DFT results

With GGA-PBEsol, we obtain for Al-site Sn impurity at the 60° dislocation (b = 1/2⟨110⟩) in cubic Al (#225) (b = 1/2⟨110⟩, ξ ∥ ⟨110⟩, (111) glide plane, defect repeated periodically every 8.5 Å along the line) a distance from Sn to its nearest atom (in the bulk) of 2.9 Å and a Löwdin charge of Sn (in the bulk) of 0.14 e.
With r²SCAN, we obtain for Sn dissolved interstitially in low-k organosilicate glass (SiCOH) with two CH3 groups for every three Si (q = +1, average of the lowest-energy sites of the cells) (remark: this method missed its lab check; the glass is a bond-switching model) a distance from Sn to its nearest atom of 2.51 Å.